DFT results

- Hf₂SnSb₃ (Pmn2₁): r2SCAN+rVV10 ρ 9.95 g/cm^3, energy above the lowest-energy combination of other phases -2 meV/atom, cohesive energy 4.67 eV/atom, electronic density of states at the Fermi level N(EF) 0.26 per eV per atom
- La₅Ge₃N (P6₃/mcm): r2SCAN+rVV10 ρ 6.50 g/cm^3, energy above the lowest-energy combination of other phases 23 meV/atom, cohesive energy 5.33 eV/atom, electronic density of states at the Fermi level N(EF) 0.14 per eV per atom
- FeCoP (Pnma): r²SCAN ρ 7.51 g/cm^3, energy above the lowest-energy combination of other phases -30 meV/atom, cohesive energy 4.68 eV/atom, electronic density of states at the Fermi level N(EF) 0.25 per eV per atom
- La3ScO6 (R-3), no spin: r²SCAN ρ 5.61 g/cm^3, cohesive energy 7.00 eV/atom
- IrTaO₄ (Cmmm): r²SCAN ρ 10.72 g/cm^3, energy above the lowest-energy combination of other phases 143 meV/atom, cohesive energy 6.42 eV/atom, electronic density of states at the Fermi level N(EF) 0.16 per eV per atom
- Cs₃Mo₁₅Te₁₇ (P6₃/m): r2SCAN+rVV10 ρ 6.76 g/cm^3, energy above the lowest-energy combination of other phases 1 meV/atom, cohesive energy 4.34 eV/atom, electronic density of states at the Fermi level N(EF) 0.26 per eV per atom
- AgGe₃Te₄ (Pm): r2SCAN+rVV10 ρ 6.75 g/cm^3, energy above the lowest-energy combination of other phases 27 meV/atom, cohesive energy 3.21 eV/atom, electronic density of states at the Fermi level N(EF) 0.34 per eV per atom
- LaMgAg (P-62m): r²SCAN ρ 5.70 g/cm^3, energy above the lowest-energy combination of other phases -16 meV/atom, cohesive energy 3.11 eV/atom, electronic density of states at the Fermi level N(EF) 1.04 per eV per atom
- VWO₄ (Pbcn): r²SCAN ρ 7.87 g/cm^3, energy above the lowest-energy combination of other phases 37 meV/atom, cohesive energy 6.41 eV/atom, electronic density of states at the Fermi level N(EF) 0.32 per eV per atom
- ZrSiSe (zirconium silicon selenide) (P4/nmm): r²SCAN ρ 5.84 g/cm^3, cohesive energy 5.50 eV/atom, electronic density of states at the Fermi level N(EF) 0.076 per eV per atom [observed: density = 5.98 g/cm³ (tetragonal, X-ray density)]
- DyZnSn (P63/mmc): r2SCAN+rVV10 ρ 8.52 g/cm^3, energy above the lowest-energy combination of other phases -63 meV/atom, electronic density of states at the Fermi level N(EF) 0.15 per eV per atom
- diaspore-type scandium oxide hydroxide: r2SCAN+rVV10 ρ 3.31 g/cm^3, energy above the lowest-energy combination of other phases -8 meV/atom, cohesive energy 5.93 eV/atom [observed: ScO(OH) (orthorhombic, Cmcm): density = 3020 kg/m³]